Formula, Symmetry, System, Functional, Remark, Result
orthorhombic CoNiSi, "Pnma, No. 62", "Cr(Si) center, substituted fraction x = 1/8", vdW-DF3-opt1, "doubtful: the average over energy may be far from the value at the Fermi level itself, and can even change the other way", density of states within about 0.4 eV of the Fermi energy 0.830 states/eV per atom
tetragonal La₂Nb₂O₅S₂, "I4/mmm, No. 139", "neutral V(S) center, 33-atom supercell, referenced to the pure elements", hybrid DFT (HSE06), doubtful: it includes the strain energy of another functional's geometry, E_form 3.85 eV
cubic NaPbIrH₆, "F4̄3m, No. 216", "Pt(Ir) center, substituted fraction x = 1/4", DFT (LDA), doubtful: it includes the strain energy of another functional's geometry, ΔE_sub 1.21 eV
perovskite manganese titanate, -, "(0 0 1) slab, 10.2 Å thick film", SOGGA, not the ground state, net magnetization 1.00 μB/atom
monoclinic Cu₄Al₂InGaO₈, "C2/m, No. 12", -, DFT (PBEsol), doubtful, "ε∞ (isotropic average) 5.706; n_avg (long-wavelength limit, mean over directions) 2.389"
tetragonal Ti₄RuAg, "P4/mmm, No. 123", -, PET-OMAD-S (machine-learned potential), -, ΔHf -0.28 eV per atom
trigonal PtSSe, "P3̄m1, No. 164", "two-dimensional structure, layer count 2", r²SCAN+D3(BJ), -, theoretical Eg 0.82 eV
MgHfO3, R-3, "neutral Mg-on-Hf antisite, 70-atom cell", optB88-vdW, -, total spin moment per cell 2 Bohr magnetons; largest single-site spin moment (m_max) 0.361 Bohr magnetons
triclinic Gd₂Co₂B₃C, "P1, No. 1", -, PET-OMat-S (machine-learned potential), -, mean atomic volume 13.5 A^3/atom
tetragonal CuAuIn₄, "I422, No. 97", -, r²SCAN+SOC, doubtful: it includes the strain energy of another functional's geometry, ΔE_mix vs. I4/mcm AuIn₂ and I4/mcm CuIn₂ -5.355 meV atom⁻¹
trigonal MgCd₃Se₂Te₂, "P3m1, No. 156", "neutral V(Mg) center (next to 3 Se and 1 Te), 48-atom supercell, referenced to the pure elements", MACE-MPA-0 (machine-learned potential), -, E_form 2.80 eV
hexagonal Sc₃Cu₄Si₂, "P6̄2m, No. 189", "(101̄0) slab, 5.5 Å thick film", DFT (r2SCAN), -, density of states within about 0.2 eV of the Fermi energy 0.707 states/eV per atom